First-principles data

Within DFT (r2SCAN), trigonal Nb2LiO4 (P-3m1, no. 164) is found to have a shear elastic modulus of 49 GPa and an E of 125 GPa.
hexagonal SnCsAs (P63mc, no. 186) was studied in DFT (r2SCAN), where its shear elastic modulus equals 16 GPa and its E equals 40 GPa.
Within DFT (r2SCAN), trigonal Ti3Mg3O2N4 (P-3m1, no. 164) is found to have a shear elastic modulus of 164 GPa and an E of 395 GPa.
trigonal Al2GaNi2 (P3m1, no. 156) was studied in DFT (r2SCAN), where its shear elastic modulus equals 93 GPa and its E equals 230 GPa.
hexagonal AgY2Ge3 (P-6m2, no. 187) was studied in DFT (r2SCAN), where its shear elastic modulus equals 33 GPa and its E equals 86 GPa.
Within DFT (r2SCAN), hexagonal OsW2N (P63/mmc, no. 194) is found to have a shear elastic modulus of 228 GPa and an E of 573 GPa.
tetragonal Pd4AgO5 (P42/m, no. 84) was studied in DFT (r2SCAN), where its shear elastic modulus equals 28 GPa and its E equals 78 GPa.
Within r2SCAN+rVV10, orthorhombic NaSi3As3 (Cmc21, no. 36) is found to have a shear elastic modulus of 22 GPa and an E of 55 GPa.
Within DFT (r2SCAN), cubic Zn3Pt (Pm-3m, no. 221) is found to have a shear elastic modulus of 46 GPa and an E of 124 GPa.
SrAlGeO3(BO3) (P-3) was studied in DFT (r2SCAN), where its shear elastic modulus equals 62 GPa and its E equals 160 GPa.
orthorhombic Sr2Nb2O7 (strontium pyroniobate) (Ima2, no. 46) was studied in DFT (r2SCAN), where its shear elastic modulus equals 69 GPa and its E equals 176 GPa.
Hg3Zn5Se8 (P-4) was studied in r2SCAN+rVV10, where its shear elastic modulus equals 22 GPa and its E equals 59 GPa.